First-principles data

r²SCAN+D3(BJ) predicts that orthorhombic Ga₃P₂As (space group Imm2) has a hole eff. mass (directional harmonic avg.) of 0.198 m0.

PBEsol predicts that trigonal InSc₃Al₂N₆ (space group P3m1) has a hole eff. mass (directional harmonic avg.) of 0.887 m0.